First-principles data

Q: What does transition-state theory on HSE06-D3(BJ)//r2SCAN+rVV10 give for the ligand transfer F* + SiCl3(CH3) → Cl* + SiFCl2(CH3), which hands Cl to a top Zn atom (originally bonded to 4 F and 1 O) on fluorinated w-ZnO(10-10) (11.9 F/nm²) (surface area of 1.34 nm² per cell) (remark: r2SCAN+rVV10 missed its lab check on barriers; the surface is metastable, as it has a lower form)?
A: The log10(rate/s⁻¹) per free site, from the gas at 1 Torr and 150 °C is -0.4, the log10(rate/s⁻¹) per free site, from the gas at 1 Torr and 250 °C is -0.3, the log10(rate/s⁻¹) per free site, from the gas at 1 Torr and 350 °C is -0.1, the log10 of the first-order rate constant in s⁻¹ for reaction of the adsorbed reactant at 150 °C is 4.4, the log10 of the first-order rate constant in s⁻¹ for reaction of the adsorbed reactant at 250 °C is 5.8 and the log10 of the first-order rate constant in s⁻¹ for reaction of the adsorbed reactant at 350 °C is 6.7.

Q: What does transition-state theory with Eckart tunneling on PW6B95-D3(BJ)//ωB97X-D3(BJ) give for the gas-phase reaction HfCp2Cl2 + HOSiH2OSiH2OH → Hf(OSiH2OSiH2OH)CpCl2 + CpH (second reactant: a molecular model of a pair of neighbouring silanols; surface modeled: silica) (remark: not checked against measurements; a proton relay through the neighboring OH wasn't searched, and can be far lower)?
A: The log₁₀ of the second-order rate constant (cm³ molecule⁻¹ s⁻¹) in the infinite-pressure limit at 100 °C is -22.9, the log₁₀ of the second-order rate constant (cm³ molecule⁻¹ s⁻¹) in the infinite-pressure limit at 200 °C is -21.7, the log₁₀ of the second-order rate constant (cm³ molecule⁻¹ s⁻¹) in the infinite-pressure limit at 300 °C is -20.9 and the log₁₀ of the second-order rate constant (cm³ molecule⁻¹ s⁻¹) in the infinite-pressure limit at 400 °C is -20.3.

Q: What does transition-state theory on ωB97M-V//r2SCAN+rVV10 give for tetrakis(dimethylamido)hafnium adsorbed on a full inhibitor layer of 3-hexyne (bound by hexyne + H* → C6H11*; 2.5 per nm²), less one molecule per cell, on OH-terminated amorphous HfO2 (6.7 OH nm⁻²) (surface cell area 1.19 nm², p = 10 Pa) (remark: not checked against measurements; one patch of a glass that a learned potential made; with estimated vibrations)?
A: The common logarithm of the fraction of sites occupied by the intact molecule at equilibrium at 250 °C, disregarding reactions is -4.7.

Task: estimate the RPBE//rev-vdW-DF2 result for N2H4(ads) → NH2NH(ads) + H(ads) on TiN(100) with mixed N/Ti termination.
Answer: barrier height from the adsorbed reactant to the transition state 0.76 eV and transition-state energy relative to the gas-phase reactant 0.48 eV

Q: What does r2SCAN+rVV10 give for AlMe2Cl adsorbed on bare Si0.5Ge0.5(100), with buckled dimers (p(2×2)) (adsorbed without dissociation, 0.82/nm²) (remark: this method missed its lab check; one random arrangement of the alloy; at best metastable, as a reacted form is lower in r2SCAN+rVV10)?
A: The adsorption energy relative to ½ [AlMe2Cl]2 is -1.11 eV.

Task: estimate the HISS + transition-state theory with r2SCAN prefactors result for interstitial H in amorphous Ga-Zn oxide (Ga:Zn = 2:1) (mean over sites) (remark: a learned potential made the glass; not checked against measurements).
Answer: log₁₀ Γ (Γ in s⁻¹), minimum-barrier O-to-O proton hop, charge +1, T = 100 °C 3.5, log₁₀ Γ (Γ in s⁻¹), minimum-barrier O-to-O proton hop, charge +1, T = 250 °C 6.2 and log₁₀ Γ (Γ in s⁻¹), minimum-barrier O-to-O proton hop, charge +1, T = 400 °C 7.7

Q: What does r2SCAN+rVV10 give for a wurtzite AlN (0001) film sandwiched between short-circuited VO2-terminated SrVO3(001) electrodes (cubic-phase perovskite SrVO3 strained onto a film of 8 cation planes, atomically abrupt contacts, single-domain state) (remark: not checked against measurements; an electrode reconstructed; sensitive to spin)?
A: The internal electric field along the film normal (positive along the polarization) is -9.4 MV/cm.

Q: What does LAK on r2SCAN geometries give for an O atom (bonded to 2 Ga and 1 Zn; 2.55 Å from the defect) at interstitial H (charge +1; as a hydroxyl; nearest metals In at 2.7 Å, Ga at 2.7 Å, In at 2.8 Å, In at 2.8 Å and Ga at 3.2 Å) in amorphous In-Ga-Zn oxide (In:Ga:Zn = 4:2:3) (remark: such values missed their lab check; a learned potential made the glass)?
A: The electric quadrupole coupling constant C_Q of the O-17 nucleus is 3.33 MHz.

Q: What does LAK on r2SCAN geometries give for an O atom (bonded to 2 In, 1 Ga and 1 Zn at 1.90 to 2.25 Å) in InGaZnO4 in the amorphous state (melt-quench model no. 2, without defects) (remark: such values missed their lab check; a learned potential made the glass)?
A: The electric quadrupole coupling constant C_Q of the O-17 nucleus is -3.66 MHz.

Q: What does HSE06 give for B_Ge in α-quartz GeO2 (P3121, no. 152) (charge +1, spin 1, about C1 symmetry, nucleus: O with 1 B at 1.56 Å and 1 Ge at 1.90 Å, with the most spin) (remark: a lower, rearranged state exists)?
A: The principal component of A(¹⁷O) with the smallest absolute value is 36.4 MHz, the intermediate-magnitude principal value of the ¹⁷O hyperfine tensor is 38.2 MHz, the largest-magnitude principal value of the ¹⁷O hyperfine tensor is -156 MHz and the core-polarization contribution to the ¹⁷O isotropic hyperfine coupling constant is 56.2 MHz.

Q: What does r2SCAN give for a Zn atom (bonded to 4 O; 2.58 Å from the defect) at interstitial H (charge -1; as H on metal; nearest metals Zn at 1.7 Å, Zn at 1.8 Å, Zn at 2.5 Å, Zn at 2.6 Å and Zn at 3.0 Å) in a-InZnO (In:Zn = 1:3) (remark: such values missed their lab check; a learned potential made the glass; usually not the lowest form at this charge; includes a lasting rearrangement of the glass; the sign means little, as η is near 1)?
A: The ⁶⁷Zn C_Q is 20.2 MHz and the electric-field-gradient (EFG) asymmetry η is 0.91.

Task: estimate the PBEsol ΔSCF on r2SCAN+rVV10 geometries result for a Cl atom (in Cl4W; bonded to W; Cl-W 2.25 Å; one of 2 alike) of the adsorbed product of the step O-H* + WCl5 → O-WCl4* + HCl on silanol-terminated SiO2 (α-cristobalite, (101) face) with 4.9 single ≡Si–OH sites per nm² (0.61 nm⁻² coverage) (remark: not checked against measurements; the product may have lower forms; less sure, as electrons probably drifted into a level that the hole pulls down).
Answer: Cl 2p3/2 XPS chemical shift referenced to the Cl atom bonded to H in the free HCl molecule -1.80 eV

Q: What does optB88-vdW//rev-vdW-DF2 give for cyclo[C(C(CH)(CH3))CHCHC(CH3)CHCH] adsorbed on Ru(10-11) (remark: the same calculation in rev-vdW-DF2 missed its lab check)?
A: The formation energy with CH4(g) and H2(g) as reference states is 6.37 eV.

Q: What does ωB97M-V//ωB97X-D3(BJ) give for the gas-phase reaction Si(CH3)2(N(CH3)2)2 + Si(OH)(OSiH3)3 → Si(OH)(CH3)2(N(CH3)2) + Si(OSiH3)3(N(CH3)2) (second reactant: a molecular model of a lone silanol; surface modeled: silica) (remark: not checked against measurements)?
A: The enthalpy change of the reaction at 298 K is -4.9 kJ mol⁻¹, the reaction Gibbs free energy (T = 100 °C, p = 1 bar) is -5.3 kJ mol⁻¹, the reaction Gibbs free energy (T = 200 °C, p = 1 bar) is -5.8 kJ mol⁻¹, the reaction Gibbs free energy (T = 300 °C, p = 1 bar) is -6.3 kJ mol⁻¹ and the reaction Gibbs free energy (T = 400 °C, p = 1 bar) is -7.0 kJ mol⁻¹.

Q: What does ωB97M-V without VV10//ωB97X-D3(BJ) give for gaseous SbEt3 (name: triethylantimony)?
A: The electric dipole moment is 0.83 D.

Task: estimate the r2SCAN result for wurtzite GaN with Lu on 33.3% of the cation sites ((0001) film at -1% biaxial strain, one quasi-random Ga32Lu16N48 cell) (remark: not checked against measurements).
Answer: thickness-mode electromechanical coupling coefficient kt² 6.5 %